Calculated properties

Formula & Symmetry & Case & Method & Remark & Result \\
\hline
In3AlP4 & R-3m & +1.5% uniaxial strain along [0001] & PET-OMat-S (machine-learned potential) & - & energy relative to the unstrained cell 1.265 meV/atom; uniaxial stress, positive in tension 1.390 GPa \\
Ag$_{2}$Sn$_{2}$SiGeSe$_{8}$ & C2 & (010) biaxial strain, ε = -3% & CHGNet 0.3.0 (machine-learned potential) & doubtful: it relaxed to a cell whose proportions differ from the given one's by over 8% & energy relative to the unstrained cell 1.819 meV/atom; mean in-plane stress, positive in tension -0.353 GPa \\
rubidium vanadium bromide RbVBr$_{6}$ & F-43m & +4.5% uniaxial deformation along [001] & vdW-DF-cx & - & energy relative to the unstrained cell 2.060 meV/atom; uniaxial stress, positive in tension 0.494 GPa \\
cobalt nickel silicide Co$_{2}$Ni$_{3}$Si$_{10}$ & Immm & (001) biaxial strain, ε = +1.2% & MACE-MPA-0 (machine-learned potential) & - & energy relative to the unstrained cell 3.248 meV/atom; mean in-plane stress, positive in tension 3.191 GPa \\
copper indium telluride CuInTe$_{2}$ & Pmn2$_{1}$ & (001) biaxial strain, ε = -1.5% & DFT (PBEsol) & - & energy relative to the unstrained cell 2.354 meV/atom; mean in-plane stress, positive in tension -0.867 GPa \\
nickel boride Ni$_{2}$B & I4/mcm & +1% [001] uniaxial strain, lateral dimensions fixed & PET-OMAD-S (machine-learned potential) & - & energy relative to the unstrained cell 1.003 meV/atom; uniaxial stress, positive in tension 3.721 GPa \\
niobium selenide Nb$_{5}$Se$_{4}$ & I4/m & (110) biaxial strain, ε = +3% & MACE-MPA-0 (machine-learned potential) & - & energy relative to the unstrained cell 19.50 meV/atom; mean in-plane stress, positive in tension 5.286 GPa \\
alpha-Ti & P63/mmc & +0.5% biaxial strain in the (11-20) plane & GFN1-xTB (tight binding) & - & energy relative to the unstrained cell 1.224 meV/atom; mean in-plane stress, positive in tension 1.163 GPa \\
intermetallic Co$_{4}$Pd$_{3}$Ni$_{3}$ & P3m1 & -2% uniaxial deformation along [11-20] & EAM (force field) & - & energy relative to the unstrained cell 2.716 meV/atom; uniaxial stress, positive in tension -3.664 GPa \\
In2Al2STe3 & P3m1 & +1% biaxial strain in the (0001) plane & MACE-MPA-0+D3(BJ) (machine-learned potential) & - & energy relative to the unstrained cell 1.366 meV/atom; mean in-plane stress, positive in tension 0.701 GPa \\
intermetallic Li$_{2}$RhGa & F-43m & (001) biaxial strain, ε = +2.4% & N12 & doubtful & energy relative to the unstrained cell 4.615 meV/atom \\
Sc4SSe5 & C2/m & +2.4% uniaxial strain along [100], other dimensions held & DFT (PBEsol) & - & energy relative to the unstrained cell 3.983 meV/atom; uniaxial stress, positive in tension 2.510 GPa \\